With HSE06, we obtain for Li3CuO2 (Ibam, orthorhombic) a theoretical band gap of 3.1 eV. Calculations on CaPbF6 (R-3, rhombohedral) with r2SCAN+rVV10 yield a theoretical band gap of 4.4 eV. With HSE06, we obtain for glaserite-type Tl2MoO4 (P-3m1, trigonal) a theoretical band gap of 3.8 eV. Calculations on Zr2COI2 (P2/c) with r2SCAN+D4 yield a theoretical band gap of 1.6 eV. With HSE06, we obtain for WP2H (R-3m, rhombohedral) a theoretical band gap of 0.9 eV. With HSE06, we obtain for CsCuSe4 (P212121, orthorhombic) a theoretical band gap of 1.9 eV. With HSE06, we obtain for Ga4SnS4 (I-4, tetragonal) a theoretical band gap of 2.3 eV. With HSE06, we obtain for TiGeO4 (Cmcm, orthorhombic) a theoretical band gap of 3.1 eV. With HSE06, we obtain for CsBa2LuS4 (Cmmm) a theoretical band gap of 2.9 eV. Calculations on YCd3 (Pm-3m, cubic) with r2SCAN yield a theoretical band gap of 0.0 eV. Calculations on NaSi3BO8 (P-1, triclinic) with HSE06 yield a theoretical band gap of 7.3 eV. Calculations on NaPb2SbTe4 (Cmmm) with HSE06 yield a theoretical band gap of 0.9 eV. Calculations on SrHg(SCN)4 (I222, orthorhombic) with HSE06 yield a theoretical band gap of 3.2 eV. With r2SCAN, we obtain for LaTl2 (P6/mmm, hexagonal) a theoretical band gap of 0.0 eV. With HSE06, we obtain for TlScO2 (R-3m, rhombohedral) a theoretical band gap of 1.4 eV. Calculations on Cs2KSb (F-43m) with HSE06 yield a theoretical band gap of 1.6 eV.